Calculated properties

* NiCo3Si8 (space group Pm-3m), substitutional zinc on the silicon site, 1 in 16: r2SCAN unit-cell edge length a 5.341 Å, average distance from the dopant site to its 4 nearest neighbors 2.380 Å, relative change in volume per atom 1.057 %
* WNbS2Se2 (space group Cm), 2D sheet, 2 layers: LDA (remark: doubtful) WF 5.7 eV